Bis(ethylcyclopentadienyl)ruthenium adsorbed on a full inhibitor layer of ethanol (bound by EtOH + OH* → C2H5O* + H2O; 5.4 per nm²) on amorphous Al2O3 with 7.2 OH/nm² (A = 1.11 nm² per cell) was studied in transition-state theory on r²SCAN+rVV10 (remark: not checked against measurements; one patch of a glass that a learned potential made; the slab has a lower form; with estimated vibrations), where its activation energy of non-dissociative desorption at 250 °C (Arrhenius) equals 0.65 eV, its log10(ν_des / s⁻¹) for desorption of the intact molecule at 250 °C equals 18.2, its base-10 logarithm of the rate constant for desorption of the intact molecule in s⁻¹ at 150 °C equals 10.5, its base-10 logarithm of the rate constant for desorption of the intact molecule in s⁻¹ at 250 °C equals 12.0 and its base-10 logarithm of the rate constant for desorption of the intact molecule in s⁻¹ at 350 °C equals 13.0.
H2 adsorbed on a full inhibitor layer of HCOOH (bound by HCOOH + NH2* → CHO2* + NH3; 4.3 per nm²) on a-Si3N4 with 4.3 NH2/nm² and 4.3 NH/nm² (A = 1.16 nm² per cell) was studied in transition-state theory on rev-vdW-DF2//r²SCAN+rVV10 (remark: r2SCAN+rVV10 missed its lab check on layers' densities and losses; one patch of a glass that a learned potential made; the slab has a lower form), where its activation energy of non-dissociative desorption at 250 °C (Arrhenius) equals 0.01 eV, its base-10 logarithm of the rate constant for desorption of the intact molecule in s⁻¹ at 250 °C equals 13.0, its base-10 logarithm of the rate constant for desorption of the intact molecule in s⁻¹ at 350 °C equals 13.0 and its base-10 logarithm of the rate constant for desorption of the intact molecule in s⁻¹ at 450 °C equals 13.0.
(benzene)(1,3-cyclohexadiene)ruthenium adsorbed on a full inhibitor layer of (dimethylamino)trimethylsilane (bound by SiMe3(NMe2) → SiC5H14N* + ½ H2; 1.9 per nm²) on clean (0001) surface of ruthenium (A = 1.57 nm² per cell) was studied in transition-state theory on optB88-vdW//r²SCAN+rVV10 (remark: not checked against measurements; with estimated vibrations), where its activation energy of non-dissociative desorption at 250 °C (Arrhenius) equals 0.66 eV, its base-10 logarithm of the rate constant for desorption of the intact molecule in s⁻¹ at 150 °C equals 10.0, its base-10 logarithm of the rate constant for desorption of the intact molecule in s⁻¹ at 250 °C equals 11.5 and its base-10 logarithm of the rate constant for desorption of the intact molecule in s⁻¹ at 350 °C equals 12.5.
Bis(cyclopentadienyl)ruthenium adsorbed on a full inhibitor layer of acetic acid (bound by AcOH → C2H3O2* + ½ H2; 5.6 per nm²) on bare (100) face of TiN (A = 1.78 nm² per cell) was studied in transition-state theory on optB88-vdW//r²SCAN+rVV10 (remark: not checked against measurements; with estimated vibrations), where its activation energy of non-dissociative desorption at 250 °C (Arrhenius) equals 0.51 eV, its base-10 logarithm of the rate constant for desorption of the intact molecule in s⁻¹ at 150 °C equals 10.2, its base-10 logarithm of the rate constant for desorption of the intact molecule in s⁻¹ at 250 °C equals 11.4 and its base-10 logarithm of the rate constant for desorption of the intact molecule in s⁻¹ at 350 °C equals 12.1.